Calculated properties

With DFT-PBEsol, we obtain for the Ruddlesden-Popper phase Ca₂TiO₄ (stress-free, space group Pbca, the ideal Ruddlesden-Popper cell's axes a ≤ b) (remark: not checked against measurements) a mean bond angle at the anions that join octahedra of 157.0 degrees and a largest deviation of a cell angle from 90° of 0.1 degrees.

With r2SCAN+rVV10, we obtain for perovskite (BaZrO₃)_8 containing 6 substitutional Ca at Ba positions (unstressed P42mc structure, one quasi-random configuration, a ≤ b ≤ c in pseudocubic notation) (remark: not checked against measurements; the perovskite cell's tilts and polarity may come from its cation order) a mean bond angle at the anions that join octahedra of 150.2 degrees.

With r2SCAN+rVV10, we obtain for Y/Al co-doped CaTiO₃ perovskite (6 Y replacing Ca and 6 Al replacing Ti per 8 f.u.) (one quasi-random atomic arrangement, vanishing stress tensor, symmetry Pm, pseudo-cubic axes a, b, c from shortest to longest) (remark: not checked against measurements; the perovskite cell's tilts and polarity may come from its cation order) a mean bond angle at the anions that join octahedra of 152.9 degrees and a largest deviation of a cell angle from 90° of 1.3 degrees.

With r2SCAN+rVV10, we obtain for the Ruddlesden-Popper phase Ba₃Sn₂O₇ (cell and ions fully relaxed at 0 GPa, I4/mmm, Ruddlesden-Popper prototype axes ordered a ≤ b) (remark: not checked against measurements) a mean bond angle at the anions that join octahedra of 179.0 degrees.